Simulation summary

Formula & System & Method & Remark & Result \\
\hline
bare Ru(0001) slab & reaction Hf(NEtMe)4 → C12H31HfN4* + H* (by C-H scission; Hf(NEtMe)4 = tetrakis(ethylmethylamido)hafnium) at a full inhibitor layer of bis(dimethylamino)dimethylsilane (bound by SiMe2(NMe2)2 → SiC6H17N2* + ½ H2; 1.9 per nm²), less one molecule per cell,, 1.57 nm² surface unit cell & rev-vdW-DF2//r2SCAN+rVV10 & not checked against measurements & transition-state level, with the zero of energy at the separated reactants -0.32 eV; surface reaction barrier starting from the adsorbed state 0.86 eV; shift of the transition-state energy by the inhibitor, inhibited less uninhibited surface, each at its best site 2.39 eV; final-state energy with products adsorbed, relative to reactants at infinite separation -1.07 eV \\
methylated amorphous SiO2 (a model of SiOCH), with 2.8 Si-CH3 and 1.4 OH per nm² & reaction O-H* + TaCl5 → O-TaCl4* + HCl at a full inhibitor layer of (dimethylamino)trimethylsilane (bound by SiMe3(NMe2) + H* → SiC3H9* + C2H7N; 0.7 per nm²), 1.45 nm² cell & rev-vdW-DF2//r2SCAN+rVV10 & not checked against measurements; one patch of a glass that a learned potential made; the slab may have a lower form & transition-state level, with the zero of energy at the separated reactants 1.51 eV; surface reaction barrier starting from the adsorbed state 1.96 eV; shift of the transition-state energy by the inhibitor, inhibited less uninhibited surface, each at its best site 1.75 eV; final-state energy with products adsorbed, relative to reactants at infinite separation -0.08 eV; overall energy change of reaction from isolated reactants to isolated products 0.17 eV \\
amorphous HfO2 with 6.7 OH per nm² & reaction [C5H7O2]* + Hf(NMe2)4 → NMe2* + [C5H7O2]Hf(NMe2)3* (Hf(NMe2)4 = tetrakis(dimethylamido)hafnium) at a full inhibitor layer of acetylacetone (enol) (bound by Hacac + OH* → C5H7O2* + H2O; 3.3 per nm²), 1.19 nm² cell & r2SCAN+rVV10 & not checked against measurements; from a constrained structure, not a true saddle; one patch of a glass that a learned potential made & transition-state level, with the zero of energy at the separated reactants 1.23 eV; surface reaction barrier starting from the adsorbed state 1.97 eV \\
bare W(110) & reaction [C4H10O3P]H* + Hf(OtBu)4 → [C4H10O3P]Hf(OtBu)3* + tBuOH (Hf(OtBu)4 = tetrakis(tert-butoxo)hafnium) at a full inhibitor layer of butylphosphonic acid (bound by BuPO3H2 → PC4H10O3* + ½ H2; 5.4 per nm²), 1.48 nm² cell & optB88-vdW//r2SCAN+rVV10 & not checked against measurements; a lower path may exist; from a constrained structure, not a true saddle & transition-state level, with the zero of energy at the separated reactants 5.30 eV; surface reaction barrier starting from the adsorbed state 6.51 eV \\
a-Si₃N₄ slab terminated by NH₂ (4.3 nm⁻²) and NH (4.3 nm⁻²) & reaction [C2H3O2]* + HfI4 → I* + [C2H3O2]HfI3 at a full inhibitor layer of acetic acid (bound by AcOH + NH2* → C2H3O2* + NH3; 4.3 per nm²), less one molecule per cell,, 1.16 nm² surface unit cell & rev-vdW-DF2//r2SCAN+rVV10 & not checked against measurements; its edge-sharing tetrahedra may be unusually reactive; one patch of a glass that a learned potential made; the slab has a lower form & transition-state level, with the zero of energy at the separated reactants 0.85 eV; surface reaction barrier starting from the adsorbed state 2.30 eV; final-state energy with products adsorbed, relative to reactants at infinite separation -0.69 eV; overall energy change of reaction from isolated reactants to isolated products 0.09 eV \\